{"compound": "FeWB2", "space_group": "Pnma", "method": "DFT (r2SCAN)", "ΔEf [eV per atom]": -0.16}
{"compound": "ZnCdSe2", "space_group": "P3m1", "system": "-3.6% biaxial strain in the (0001) plane", "method": "PBEsol+D3(BJ)", "volume [A^3/atom]": 23.2}